DFT results

We ran RPBE//rev-vdW-DF2 on SiHF₂* → SiHF* + F* on the Si-terminated NiSi₂(111) surface and found that its activation energy (Ea) relative to the adsorbed reactant state is 1.04 eV.
When the reaction TaHCp2* → TaH(Cp)* + (Cp)* on Si-terminated TaSi2(10-12) is calculated with RPBE//rev-vdW-DF2 (remark: the barrier may be far too high, as the path may not begin at the reactant's lowest pose), the activation energy (Ea) relative to the adsorbed reactant state is 1.20 eV.
When the reaction Mo(C6H6)(CO)3* → Mo(cyclo[CCHCHCHCHCH])(CO)3* + H* on Mo(110) precovered with 11.4 O per nm² (supercell area of 1.75 nm²) is calculated with optB88-vdW//rev-vdW-DF2 (remark: the same calculation in rev-vdW-DF2 missed its lab check on clean surfaces' barriers; the layer rearranges into a higher form than its reference, and a lower one may exist; the layer has a lower arrangement that the search missed), the activation energy (Ea) relative to the adsorbed reactant state is 1.87 eV.
We ran RPBE//rev-vdW-DF2 on the loss of one H atom from adsorbed CH₃CH₂CH₂CH₃ to the W(110) surface, leaving CH₃CH₂CH₂CH₂* and H* (remark: the reactant is unbound in this method, so this means little) and found that its activation energy (Ea) relative to the adsorbed reactant state is 0.88 eV.
We ran optB88-vdW//rev-vdW-DF2 on the reaction CH3C(CH3)O* → CH3C(CH2)O* + H* on N/Ti-terminated TiN(100) (remark: the same calculation in rev-vdW-DF2 missed its lab check) and found that its activation energy (Ea) relative to the adsorbed reactant state is 1.09 eV and its transition-state energy referenced to the vapour-phase reactant is -0.06 eV.
When the reaction SiH3SiH2SiH2* → SiH3SiH2* + SiH2* on Ni/Si-terminated NiSi(111) is calculated with rev-vdW-DF2 (remark: this method missed its lab check; the surface itself rearranges), the activation energy (Ea) relative to the adsorbed reactant state is 0.44 eV.
We ran r²SCAN+rVV10//rev-vdW-DF2 on the reaction cyclo[CH(CH2CH3)CH2CH2CH2CH2]* → cyclo[C(CH2CH3)CH2CH2CH2CH2]* + H* on Si-terminated CoSi2(111) (remark: the same calculation in rev-vdW-DF2 missed its lab check) and found that its activation energy (Ea) relative to the adsorbed reactant state is 1.11 eV and its transition-state energy referenced to the vapour-phase reactant is 0.56 eV.
When the bond-breaking step Al(N(CH₃)₂)F₂_ads → Al(N(CH₃)₂)F_ads + F_ads on the Al/Rh-terminated RhAl(110) slab is calculated with optB88-vdW//rev-vdW-DF2 (remark: the same calculation in rev-vdW-DF2 missed its lab check), the activation energy (Ea) relative to the adsorbed reactant state is 0.79 eV and the transition-state energy referenced to the vapour-phase reactant is -1.72 eV.
When the surface reaction CHC_ads → C2_ads + H_ads on CoSi(100), Co/Si termination is calculated with optB88-vdW//rev-vdW-DF2 (remark: the same calculation in rev-vdW-DF2 missed its lab check), the activation energy (Ea) relative to the adsorbed reactant state is 1.00 eV.
When the surface reaction CCHCCO_ads → CCHC_ads + CO_ads over Ru(10-15) is calculated with r²SCAN+rVV10//rev-vdW-DF2 (remark: the same calculation in rev-vdW-DF2 missed its lab check), the activation energy (Ea) relative to the adsorbed reactant state is 0.41 eV.
We ran r²SCAN+rVV10//rev-vdW-DF2 on SiHCl₃* dissociation to SiHCl₂* + Cl* on Ni-terminated δ-Ni₂Si(100) (cell axes ordered b < a < c) (remark: the same calculation in rev-vdW-DF2 missed its lab check; it probably has a faster way to split) and found that its activation energy (Ea) relative to the adsorbed reactant state is 0.28 eV and its transition-state energy referenced to the vapour-phase reactant is -1.53 eV.
When AlH(CH₃)Cl* → AlH(CH₃)* + Cl* on the Al-terminated RuAl(100) surface is calculated with r²SCAN+rVV10//rev-vdW-DF2 (remark: the same calculation in rev-vdW-DF2 missed its lab check), the activation energy (Ea) relative to the adsorbed reactant state is 0.76 eV and the transition-state energy referenced to the vapour-phase reactant is -1.74 eV.
When the dissociation of cyclo[C(CH₂CH₃)(SiI)CHCHCHCH]* into cyclo[C(CH₂CH₃)(Si)CHCHCHCH]* and I* on the Si-terminated IrSi(011) surface (axes b < a < c) is calculated with rev-vdW-DF2 (remark: this method missed its lab check; the saddle has no imaginary mode on a rigid slab), the activation energy (Ea) relative to the adsorbed reactant state is 0.19 eV.
When bond cleavage in CH₃C(CH₂)NH₂* yielding CH₂C(CH₂)NH₂* and H* on the Mo/N-terminated (001) facet of β-phase Mo₂N is calculated with r²SCAN+rVV10//rev-vdW-DF2 (remark: the same calculation in rev-vdW-DF2 missed its lab check), the activation energy (Ea) relative to the adsorbed reactant state is 0.54 eV and the transition-state energy referenced to the vapour-phase reactant is -1.86 eV.
When the elementary step SiClF* → SiCl* + F* over the silicon-terminated (021) facet of C49-phase TiSi₂ (axis convention a < c < b) is calculated with rev-vdW-DF2 (remark: this method missed its lab check), the activation energy (Ea) relative to the adsorbed reactant state is 0.84 eV.
When the reaction SiClN(CH3)2* → SiN(CH3)2* + Cl* on Si-terminated TiSi(210) (axes b < c < a) is calculated with RPBE//rev-vdW-DF2, the activation energy (Ea) relative to the adsorbed reactant state is 0.31 eV.